formula, space group, system, method, K0 [GPa]
ordered Cd0.25Zn0.75Se, P-43m, -, r2SCAN+rVV10, 64
Sc11Ru4, Fm-3m, -, r2SCAN, 97
MnPt5In, P4/mmm, -, r2SCAN, 178
ThGaGe, I41md, no spin, r2SCAN, 87
Ni4SnGe3, P21/m, -, r2SCAN, 136
MnMo7S16, Amm2, -, r2SCAN+rVV10, 56
Mg3ZnV16O36, P1, -, r2SCAN+U, 75
SrRh4Zn8, I4/mmm, -, r2SCAN, 117
BiGaO4, P2/c, -, r2SCAN, 174
ordered Cd0.25Zn0.75S, I-42m, -, r2SCAN+rVV10, 76
KLiSe, P4/nmm, -, r2SCAN+rVV10, 28
Na3AsSe3, P213, -, r2SCAN+rVV10, 23
La6UO12, R-3, -, r2SCAN, 127
BiGeTe3, P-31m, -, r2SCAN+D4, 22
PrRh2Zn9, I41/amd, -, r2SCAN+rVV10, 115
ordered Hg0.5Cd0.5Te, P-4m2, -, r2SCAN, 40
La3B2N3, P2/m, -, r2SCAN, 110
LaAsO4 (lanthanum arsenate), I41/a, -, r2SCAN+rVV10, 143
CaFe2(PO4)2, P21/c, -, r2SCAN+U, 89
Ag2InAlSe4, I-4, -, r2SCAN+rVV10, 57
ZrOsSi, P-62m, -, r2SCAN, 225
Tb2SBr2, R-3m, -, r2SCAN+D4, 30
TmCo2Si2, I4/mmm, -, r2SCAN, 166
Sc2NiGe, P21/m, -, r2SCAN+rVV10, 103
FeNi7, Fm-3m, -, r2SCAN, 215
Co5Al3, Cmmm, -, PBEsol, 191
MgAs2O6, P-31m, -, r2SCAN+U, 152
Cu2InBS4, I-42m, -, r2SCAN, 95
Ti2N (dititanium nitride), P4/nmm, -, r2SCAN, 202
La3ScO6, Ia-3, no spin, r2SCAN, 124
Ca2BN2F, Pnma, -, r2SCAN, 84
Sc4HfN5, I4/mmm, -, r2SCAN, 227